When an interstitial Pt atom (Pt(i)) in zinc blende Ge0.5Si0.5 (F-43m, cubic) (ordered model, neutral) is calculated with HSE06 hybrid DFT (remark: from a small supercell, whose images affect the defect strongly; rough, as an atom is too loosely held to be harmonic), the radial force constant k_r between Pt and each of its 3 nearest Si neighbours is 5.6 eV/Å² and the radial force constant k_r between Pt and each of its 3 nearest Ge neighbours is 5.5 eV/Å².